In3Ga5P2Sb6 (Pmm2, No. 25) / hybrid DFT (HSE06) / calculated widest gap in the density of states around E_F 0.396 eV / calculated gap between the highest occupied and lowest unoccupied levels 0.396 eV
monoclinic Ag2CO3, Se(C) defect, 25% Se / TASK / calculated widest gap in the density of states around E_F 1.635 eV / calculated gap between the highest occupied and lowest unoccupied levels 1.635 eV [experiment: undoped Ag2CO3 (monoclinic, P21/m): band gap 2.5 eV]
Ba3UAgS6 (R-3c, No. 167) / DSH (remark: doubtful: the k-points may have missed a band edge, or a crossing of bands) / calculated widest gap in the density of states around E_F 3.490 eV / calculated gap between the highest occupied and lowest unoccupied levels 3.490 eV
HgWO4 (C2/c) / DFT (LDA) / calculated widest gap in the density of states around E_F 2.209 eV / calculated gap between the highest occupied and lowest unoccupied levels 2.209 eV
ordered Ga2Se1.5Te1.5 (Cm, No. 8), neutral Ga(Te) defect (site 2 of 3), 30-atom cell / DFT (PBEsol) / calculated widest gap in the density of states around E_F 0.454 eV / calculated gap between the highest occupied and lowest unoccupied levels 0.000 eV
kesterite Cu2ZnSnSe4 (I-4), Pt substituting for Cu (site 1 of 2), 1 in 10 / hybrid DFT (HSE06) / calculated widest gap in the density of states around E_F 0.223 eV / calculated gap between the highest occupied and lowest unoccupied levels 0.000 eV [experiment: undoped Cu2ZnSnSe4 (I-4): band gap 1.05 eV (single crystal, electrolyte electroreflectance)]
Ba5Bi2O2 (P4/mmm, No. 123), neutral Va(Bi) defect (8-fold site), 36-atom cell / hybrid DFT (HSE06) (remark: doubtful: the moment doesn't fit the electron count, so bands are partly filled on this k-mesh) / calculated widest gap in the density of states around E_F 0.259 eV / calculated gap between the highest occupied and lowest unoccupied levels 0.000 eV / cell spin magnetic moment 0.750 μ_B / highest spin moment of any atom 0.013 μ_B
MgV4O10 (P-1, No. 2), neutral Va(V) defect (6-fold site), 30-atom cell / hybrid DFT (HSE06) / calculated widest gap in the density of states around E_F 3.195 eV / calculated gap between the highest occupied and lowest unoccupied levels 3.195 eV / cell spin magnetic moment 1 μ_B / highest spin moment of any atom 0.508 μ_B
α-NiMoO4 (C2/m), Mg substituting for Ni (site 1 of 2), 1 in 4 / GW (G0W0@r²SCAN) / calculated widest gap in the density of states around E_F 3.986 eV / calculated gap between the highest occupied and lowest unoccupied levels 3.986 eV [experiment: undoped NiMoO4 (C2/m): band gap 2.0 eV]
CaRuO4 (I41/amd, No. 141) / DFT (LDA) / calculated widest gap in the density of states around E_F 0.302 eV / calculated gap between the highest occupied and lowest unoccupied levels 0.302 eV
InGa5P6 (P2), neutral In-on-Ga antisite (site 1 of 3), 24-atom cell / M05 / calculated widest gap in the density of states around E_F 2.921 eV / calculated gap between the highest occupied and lowest unoccupied levels 2.921 eV
MgAg2MnO4 (P2/m, No. 10), neutral Va(Mn) defect, 32-atom cell / hybrid DFT (HSE06) (remark: doubtful) / calculated widest gap in the density of states around E_F 1.170 eV / calculated gap between the highest occupied and lowest unoccupied levels 0.000 eV / cell spin magnetic moment 5 μ_B / highest spin moment of any atom 3.015 μ_B
In5PAs3Sb (C2, No. 5), Si(As) defect (site 2 of 3), 1 in 9 / hybrid DFT (HSE06) / calculated widest gap in the density of states around E_F 0.325 eV / calculated gap between the highest occupied and lowest unoccupied levels 0.000 eV
BeHgGeSe4 (I-4), Al substituting for Ge, 1 in 5 / hybrid DFT (HSE06) / calculated widest gap in the density of states around E_F 1.758 eV / calculated gap between the highest occupied and lowest unoccupied levels 0.000 eV
MgPbSn4Se6 (P2/m), neutral Se vacancy (site 4 of 4), 24-atom cell / HSE12s / calculated widest gap in the density of states around E_F 0.260 eV / calculated gap between the highest occupied and lowest unoccupied levels 0.260 eV
Fr2LuAgBr6 (I4/mmm, No. 139), I(Br) defect, 1 in 18 / DD-r²SCANH / calculated widest gap in the density of states around E_F 5.550 eV / calculated gap between the highest occupied and lowest unoccupied levels 5.550 eV
Sr2ZrSnO6 (P21/c, No. 14), In(Sn) defect, 1 in 4 / DD-PBE0 / calculated widest gap in the density of states around E_F 5.361 eV / calculated gap between the highest occupied and lowest unoccupied levels 0.000 eV / cell spin magnetic moment 1 μ_B / highest spin moment of any atom 0.153 μ_B
Cd5S3Te2 (Cm), neutral Cd-on-Te antisite (site 1 of 2), 30-atom cell / DFT (r2SCAN) / calculated widest gap in the density of states around E_F 0.731 eV / calculated gap between the highest occupied and lowest unoccupied levels 0.731 eV [experiment: CdS0.6Te0.4 (alloy): optical gap 1.54 eV (film, direct allowed transition, Tauc plot)]
MgPb7Se8 (P-1, No. 2), neutral Pb(Se) defect (site 3 of 4), 32-atom cell / hybrid DFT (HSE06) / calculated widest gap in the density of states around E_F 0.298 eV / calculated gap between the highest occupied and lowest unoccupied levels 0.298 eV / cell spin magnetic moment 2 μ_B / highest spin moment of any atom 0.453 μ_B
Na2TiTeO6 (R3, No. 146), F(O) defect (site 2 of 2), 1 in 18 / DSH / calculated widest gap in the density of states around E_F 2.662 eV / calculated gap between the highest occupied and lowest unoccupied levels 2.656 eV / cell spin magnetic moment 1 μ_B / highest spin moment of any atom 0.208 μ_B
γ-Ge3N4 (Fd-3m), W substituting for Ge (6-fold site), 1 in 24 / DD-r²SCANH (remark: doubtful: a hybrid seldom loses a moment, so this one has probably kept a false state from its start) / calculated widest gap in the density of states around E_F 2.046 eV / cell spin magnetic moment 0.000 μ_B / highest spin moment of any atom 0.000 μ_B
ZnIn2SiO6 (R-3, No. 148), Ge(Si) defect, 1 in 4 / hybrid DFT (HSE06) / calculated widest gap in the density of states around E_F 3.305 eV / calculated gap between the highest occupied and lowest unoccupied levels 3.305 eV
K2NaRhF6 (Fm-3m, No. 225) / RS-DDH / calculated widest gap in the density of states around E_F 7.489 eV / calculated gap between the highest occupied and lowest unoccupied levels 7.489 eV
Tl2GeF6 (Fm-3m, No. 225) / r²SCANh / calculated widest gap in the density of states around E_F 5.971 eV / calculated gap between the highest occupied and lowest unoccupied levels 5.971 eV